Simulation summary

Calculations on ZrPtSi4 [Amm2] with DFT-PBEsol yield a unit cell dimension a of 4.139 Å, a b lattice parameter of 3.554 Å, a cell parameter along the c axis of 12.41 Å, a mass density of 7.252 g/cm3, a mean nearest-neighbour (NN) spacing of 2.616 Å and a shortest bond length from Zr to its first coordination sphere of 2.779 Å.